DFT results

We ran DFT-r2SCAN on Mg6TcO8 (space group Fm-3m, no. 225) and found that its largest atomic moment is 1.71 μB, its magnetisation is 0.00 T and its lead of parallel spins over the best other order is -10 meV per magnetic atom.